Interstitial Cr (Cr_i) in calcium difluoride (CaF2) (Fm-3m) (with the pure elements as reservoirs) was studied in HSE06 (remark: a lower state may be missing; a hybrid suits this metal reservoir poorly; not checked against measurements), where its formation energy ΔE_f with the Fermi level at the center of the bandgap equals 1.50 eV, its lowest-formation-energy charge state at midgap equals 2 e, its formation energy E_f of the defect with charge +3 for a Fermi level at the top of the valence band equals -11.20 eV, its formation energy E_f of the defect with charge +2 for a Fermi level at the top of the valence band equals -7.94 eV, its formation energy E_f of the defect with charge +1 for a Fermi level at the top of the valence band equals -2.01 eV and its formation energy E_f of the defect with charge -1 for a Fermi level at the top of the valence band equals 14.72 eV.

Within PBEsol ΔSCF on HSE06 geometries, an O atom (bonded to 3 Hf at 2.04 to 2.07 Å; 2.6 Å from the defect's centre; 3.6 Å into the amorphous HfO2 from the interface) at an O vacancy (charge 0; 5.3 Å into the amorphous HfO2 from the interface) in a stack of HfO2/Si(001) (remark: atoms' shifts narrowly missed their lab check; one small model of the interface) is found to have an O 1s core-level shift with respect to the mean binding energy in the interior of a-HfO2 without the defect of -0.24 eV, an initial-state contribution to the O 1s core-level shift relative to the mean line position inside defect-free amorphous HfO2 of -0.20 eV and a final-state term in ΔE_B(O 1s), taking the interior mean of the defect-free amorphous HfO2 as zero of -0.04 eV.

Si incorporated on the Al sublattice complexed with Ga incorporated on the Al sublattice (SiAl–GaAl) in α-aluminum(III) oxide (in its lowest form at each charge) was studied in r²SCAN (remark: not checked against measurements), where its relaxation volume at charge +1, Fermi level at the top of the valence band equals 0.4 Å3, its Ω_rel for q = +1 with E_F at the conduction-band minimum equals 8.4 Å3, its rate of change of the formation energy with equibiaxial tensile strain in (001), charge +1, Fermi level at the top of the valence band equals 69 meV/%, its lowest slope of formation energy vs. tensile strain among defect orientations, uniaxial stress along [100], charge +1, Fermi level at the valence band maximum equals 21 meV/% and its max ∂E_form/∂ε for [100] uniaxial stress, tension positive, maximum taken over orientations, charge state q = +1, ε_F = VBM equals 28 meV/%.

Si3Ge (P-4m2) doped with zinc to 7.5×10²⁰ cm⁻³ (2.08% of the silicon sites) (ordered alloy, periodic array of neutral dopants, site beside 2 Si and 2 Ge, at the undoped r2SCAN lattice, site symmetry mm2, no spin-orbit coupling) was studied in r²SCAN (remark: the same calculation in HSE06 missed its lab check; another form is close in energy, and other methods may prefer it; the mass is rough, as the band is strongly mixed), where its optical effective mass of holes m*_opt equals 0.420 m_0 and its ω_p (unscreened) equals 2.23 eV.

The reaction Si-O + CH3OH → Si-OCH3 + H-O of one molecule with one Si-O bond in OSG (SiCOH) with one methyl group per Si atom (modeled as Si22C22O33H66) (at one 1.63 Å bond picked for a low transition state, with the attacked Si bonded to 3 O and 1 C, and the leaving O to 2 Si at an angle of 132° to the bond) was studied in transition-state theory on r2SCAN+rVV10 (remark: not checked against measurements; the glass is a bond-switching model; may be several orders of magnitude too high; the highest of 2 saddles; no tunnelling or back reaction), where its log₁₀ of the elementary-step rate constant in s⁻¹ once the molecule has reached the bond, at 25 °C equals -12.6 and its decadic logarithm of the rate in s⁻¹, normalised per bond, with the dissolved molecules in equilibrium with 1 bar of gas at 25 °C equals -12.8.

Within r2SCAN+rVV10, a surface O atom (bonded to H and Si, and to Hf of the adsorbate; donating an H bond to O; level with the adsorbate-free surface's top heavy atom) beside the adsorbed product of the step O-HfCl3* + H → O-HfCl2* + HCl (earlier: HfCl4 binds at O-H and loses Cl as HCl) on α-cristobalite SiO2(101) with 4.9 single silanols per nm² (coverage 0.61 per nm²) (remark: the product may have lower forms) is found to have a bond distance R(O–H) of 0.97 Å, a bond distance R(O–Si) of 1.68 Å, an O–Hf(ads) bond length of 2.30 Å and a hydrogen-bond distance from the donated H to the O acceptor of 2.25 Å.

Within rev-vdW-DF2, PF3-precovered Mo(110) (3.6 PF3 per nm²) with adsorbed CH2CH2I (1.12 nm² cell) is found to have a net Bader charge of the adsorbate of -0.38 e, a ΔΦ_ads of -0.38 eV and a harmonic ν_max of the adsorbate of 3089 cm^-1.

Within r2SCAN molecular dynamics, the recoil ejection of HfCl from the surface of monoclinic-phase HfO2 (-111), bare prior to replacing O with 2 Cl (1.5 per square nanometre) (kick along the outward normal to the group HfCl as a whole with ligands that it shared with its neighbours, which has 6 Hf-O, 1 Hf-Cl and 1 Cl-Hf bonds to the surface and whose Hf lies 2.49 Å below the highest atom, 1.31 nm² cell at 0 K, one trajectory after a recoil of 24.13 eV, the departing fragment being the kicked atoms with any ligands that hung on them, less any that have broken away) is found to have a kinetic energy of the departing fragment along the surface normal at t = 12.79 fs of 21.92 eV, a kinetic energy of the departing fragment along the surface normal at t = 23.01 fs of 19.47 eV, a kinetic energy of the departing fragment along the surface normal at t = 35.84 fs of 16.69 eV, a kinetic energy of the departing fragment along the surface normal at t = 49.49 fs of 14.16 eV, a kinetic energy of the departing fragment along the surface normal at t = 64.42 fs of 12.14 eV and a kinetic energy of the departing fragment along the surface normal at t = 79.08 fs of 10.40 eV.

a (110)-oriented rock-salt MgO/ZnO superlattice (2 and 1 cation planes in turn, stress-free, space group Immm, pseudocubic axes a ≤ b, single domain at 0 K and fixed strain) was studied in r2SCAN+rVV10 with PBEsol's Born charges and ε∞ (remark: not checked against measurements; r2SCAN+rVV10 misses the rise in permittivity seen in real (Be,Mg)O films), where its relative permittivity perpendicular to the layers, evaluated between ±1 MV/cm equals 12.1, its out-of-plane ΔP at E = 1 MV/cm equals 0.98 μC/cm2 and its stored energy density at an out-of-plane field of 1 MV/cm equals 0.49 J/cm³.

Within HSE06, Ge on Y's site next to Si on Y's site in cubic Y2O3 (Ia-3) (in its lowest form at each charge) (remark: its two charges lie on unlike sites or axes; not checked against measurements) is found to have a trap level E_t − E_v (0/2-) of 4.95 eV, a rate of change with pressure of E_T − E_V for the (0/-2) level of 41 meV/GPa and a rate of change with pressure of E_C − E_T for the (0/-2) level of -12 meV/GPa.

A surface Ti atom (bonded to 5 N, and to Zn of the adsorbate; level with the adsorbate-free surface's top heavy atom; one of 2 alike) beside the adsorbed product of the step ZnEt2 → ZnEt* + Et* on bare TiN(100) (coverage 0.86 per nm²) was studied in r2SCAN ΔSCF on r2SCAN+rVV10 geometries (remark: its lab check passed, but had no case like this; its calibration, in a metal, may not carry over; the product may have lower forms), where its Ti 2p3/2 BE (vs. E_F, one-point calibration to experiment) equals 454.75 eV.

the gas-phase ion-pair formation e⁻ + SbH2(NEt2) → SbH2⁻ + NEt2⁺ (rearranged) + e⁻ was studied in B2GP-PLYP-D3(BJ)//ωB97X-D3(BJ) (remark: not checked against measurements), where its thermochemical threshold at 0 K equals 5.84 eV.

Within PBEsol on rescaled r2SCAN geometries, a free-standing 0.66 nm thick (112) film of NbP (I41md) (6 atomic layers, unlike faces with the top one Nb-terminated, with 3.4 O atoms/nm² adsorbed in an ordered layer on the top face) is found to have an electronic density of states D(E_F) per atom of the conducting material of 0.537 states/(eV atom).

the exchange reaction RuOF4(g) + Al(C2H5)3(g) → RuO(C2H5)F3(g) + Al(C2H5)2F(g) was studied in transition-state theory with Eckart tunneling on ωB97M-V//ωB97X-D3(BJ) (ωB97X-V for some structures) (remark: not checked against measurements; overstated, as the saddle lies below the reactants), where its base-10 logarithm of the high-pressure-limit probability of reaction per collision at 100 °C equals -1.6, its base-10 logarithm of the high-pressure-limit probability of reaction per collision at 200 °C equals -2.5, its base-10 logarithm of the high-pressure-limit probability of reaction per collision at 300 °C equals -3.0 and its base-10 logarithm of the high-pressure-limit probability of reaction per collision at 400 °C equals -3.4.

reaction of aqueous HF with the B(NH2)(OH)–NHB(NH2)2 cluster (BN model) breaking the B–N bond (3 further explicit waters, etchant at 1 mol/L, associative path) was studied in DLPNO-CCSD(T)/CBS//B3LYP-D4 plus ωB97M-V/SMD solvation (remark: this method missed its lab check), where its ΔG_PC relative to isolated reactants (T = 25 °C) equals -51.1 kJ mol⁻¹.

Within r2SCAN on r2SCAN+rVV10 geometries, one H2 molecule in silicon-rich hydrogenated amorphous silicon nitride (SiN:H) with 13% H (modelled as Si52N56H16) (at one cell's lowest site, centred 2.09 Å from the nearest atom of the undisturbed glass, closest contact H to H 2.10 Å) (remark: not checked against measurements; the glass is a bond-switching model) is found to have an incorporation energy relative to the isolated gas species (negative if bound) of 0.13 eV.